Simulation summary

compound, method, remark, result
one scandium atom on free-standing graphene with a double vacancy whose 4 edge atoms are replaced by nitrogen, rev-vdW-DF2 on r2SCAN+rVV10 geometries, not checked against measurements; leaving the opening costs more, energy barrier for passing through the monolayer from the landing site 1.10 eV
"single Mo atom on S-deficient freestanding monolayer 1T-TiS2, with a closest pair of S atoms removed from the top and bottom surfaces", r2SCAN+rVV10, not checked against measurements; the empty opening is metastable; a trap on the path costs more to leave; assumes that the spin changes freely, energy barrier for passing through the monolayer from the landing site 1.13 eV
one Sb atom on free-standing graphene with a six-atom hole (one ring) whose 6 rim atoms each carry one F, RPBE on r2SCAN+rVV10 geometries, "not checked against measurements; a trap on the path costs more to leave; the highest hop lies on one face, not in the crossing; assumes that the spin changes freely", energy barrier for passing through the monolayer from the landing site 1.86 eV
"K/1T-ZrS2 monolayer with one upper-face S monovacancy (one K atom, no substrate)", RPBE on r2SCAN+rVV10 geometries, not checked against measurements, "crossing barrier from the upper face to the lower face, with the landed adatom as initial state 3.69 eV; permeation barrier through the sheet from the lower side, relative to the adsorption site where the atom lands 3.92 eV; trans-sheet penetration energy barrier measured from the deepest adsorption or binding site 3.97 eV"
"Sn/1T-PtSe2 monolayer with one upper-face Se monovacancy (one Sn atom, no substrate)", rev-vdW-DF2 on r2SCAN+rVV10 geometries, "not checked against measurements; from below, a trap on the path costs more to leave; leaving the opening costs more", "crossing barrier from the upper face to the lower face, with the landed adatom as initial state 1.74 eV; permeation barrier through the sheet from the lower side, relative to the adsorption site where the atom lands 0.83 eV"
Co adatom on free-standing monovacancy graphene (one C atom missing), RPBE on r2SCAN+rVV10 geometries, not checked against measurements; leaving the opening costs more, energy barrier for passing through the monolayer from the landing site 2.87 eV
one K adatom on free-standing monolayer 1T-PtSe2 with one Pt vacancy, r2SCAN+rVV10, "not checked against measurements; the highest hop lies on one face, not in the crossing", "crossing barrier from the upper face to the lower face, with the landed adatom as initial state 1.30 eV; permeation barrier through the sheet from the lower side, relative to the adsorption site where the atom lands 1.49 eV"
single Zr atom on freestanding monolayer h-BN with a divacancy, RPBE on r2SCAN+rVV10 geometries, not checked against measurements; an electronic state is unsure; leaving the opening costs more, energy barrier for passing through the monolayer from the landing site 1.51 eV
"one Re atom on free-standing monolayer 1H-WSe2 with two Se vacancies, one in each face and as close as they can be", r2SCAN+rVV10, not checked against measurements; leaving the opening costs more, energy barrier for passing through the monolayer from the landing site 1.15 eV; trans-sheet penetration energy barrier measured from the deepest adsorption or binding site 1.33 eV
one niobium atom on free-standing graphene with a double vacancy whose 4 edge atoms are replaced by oxygen, rev-vdW-DF2 on r2SCAN+rVV10 geometries, not checked against measurements; a trap on the path costs more to leave; leaving the opening costs more, energy barrier for passing through the monolayer from the landing site 0.19 eV
one Pt atom on a free-standing trigonal-prismatic (1H) TaS2 monolayer missing one S atom from its upper face, rev-vdW-DF2, "not checked against measurements; from below, a trap on the path costs more to leave", "crossing barrier from the upper face to the lower face, with the landed adatom as initial state 2.92 eV; permeation barrier through the sheet from the lower side, relative to the adsorption site where the atom lands 1.20 eV"
"Rh/1T-HfSe2 monolayer with one upper-face Se monovacancy (one Rh atom, no substrate)", RPBE on r2SCAN+rVV10 geometries, not checked against measurements; may not be converged; leaving the opening costs more, "crossing barrier from the upper face to the lower face, with the landed adatom as initial state 1.15 eV; permeation barrier through the sheet from the lower side, relative to the adsorption site where the atom lands 0.97 eV"